DFT results

| compound | space group | method | remark | heat of formation [eV per atom] | measured |
|---|---|---|---|---|---|
| Al2 B1 Nd1 O6 | #155 | MACE-MPA-0 (machine-learned potential) | not the ground state | -2.70 | - |
| Bi1 Ga1 Ge2 Te5 | #156 | rev-vdW-DF2 | - | -0.14 | - |
| Bi1 Sb1 Se3 | #71 | PBE | - | -0.08 | - |
| Ag2 O9 W3 | #164 | PBEsol | - | -1.73 | - |
| Ag6 In1 Sn1 | #123 | LAK | - | 0.05 | - |
| Ag2 Ga2 S1 Se3 | #156 | PBE+D4 | doubtful: it includes the strain energy of another functional's geometry | -0.09 | - |
| Cl1 Li1 O6 Pd1 | #149 | RPBE | - | 0.05 | - |
| zinc monoselenide | #194 | r2SCAN+rVV10 | - | -0.52 | ZnSe (F-43m): formation enthalpy -163 kJ/mol, or -0.8447 eV/atom (298 K) |
| ordered Hg₀.₅Zn₀.₅Se | #164 | rev-vdW-DF2 | - | -0.26 | - |
| I1 In4 S1 Se2 | #8 | PET-MAD-S 1.6 (machine-learned potential) | - | -0.45 | - |
| Ag3 Cu2 In2 Ni1 | #38 | PBEsol | - | 0.02 | - |
| N6 Sc5 Y1 | #12 | rev-vdW-DF2 | doubtful: it includes the strain energy of another functional's geometry | -2.13 | - |
| C4 Si3 Ta1 | #156 | PET-MAD-S 1.6 (machine-learned potential) | - | -0.17 | - |
| Hf1 N3 Ti2 | #12 | PET-OMat-S (machine-learned potential) | - | -1.78 | - |
| Ag5 Bi1 S4 | #36 | PBEsol | - | -0.11 | - |
| Au1 Mn3 Zn2 | #65 | PBEsol | - | 0.11 | - |
| Cs2TlBiF6 | Fm-3m | SevenNet-l3i5 (machine-learned potential) | - | -2.51 | - |
| Heusler MnRh₂Ge | #225 | PET-OMat-S (machine-learned potential) | - | -0.43 | - |
| ReMoS4 | P-6m2 | PBE+D3(BJ) | - | -0.69 | - |
| Ge1 Si1 Ta1 | #107 | r²SCAN | - | -0.24 | - |
| C1 Pb1 Sn1 Ta1 | #160 | MS2 | doubtful: it includes the strain energy of another functional's geometry | 0.36 | - |
| In9 La2 Sc1 | #164 | PBE | doubtful: it includes the strain energy of another functional's geometry | -0.40 | - |
| Hg3 S2 Se1 | #8 | SCAN | doubtful: it includes the strain energy of another functional's geometry | -0.17 | - |
| gallium orthoniobate | #14 | SevenNet-l3i5 (machine-learned potential) | - | -2.04 | - |
| BaSrPd4Bi4 | C2/m | PBE | - | -0.61 | - |
| Al1 B3 N4 | #187 | MACE-MPA-0 (machine-learned potential) | doubtful: it includes the strain energy of another functional's geometry | -0.64 | - |
| Co4 Ni1 Pd3 | #38 | WC | doubtful: it includes the strain energy of another functional's geometry | 0.08 | - |
| Au1 Cd4 Cu1 Li2 | #160 | RPBE | doubtful: it includes the strain energy of another functional's geometry | -0.17 | - |
| S2 Sc1 Si2 V1 | #99 | PBEsol | doubtful: it includes the strain energy of another functional's geometry | -1.00 | - |
| Ba2 In1 O6 Sb1 | #148 | PBE | - | -2.10 | - |
| ordered Zr₀.₅Ti₀.₅S₂ | #166 | r²SCAN | - | -1.29 | - |
| Mo2 O6 Rb1 Y1 | #123 | PBE | - | -2.14 | - |